| Formula | Space group | Method | Remark | Formation energy per atom [eV per atom] |
|---|---|---|---|---|
| Ga2In2Te5Se | Cm | r2SCAN+D4+SOC | doubtful: it includes the strain energy of another functional's geometry | -0.4 |